| Formula | Space group | Case | Theory | Lowest zone-center optical phonon frequency (negative if imaginary) [cm⁻¹] |
|---|---|---|---|---|
| orthorhombic NiSi | No. 59 | under +1.12% shear between [001] and [010] | DFT (PBEsol) | 181.7 |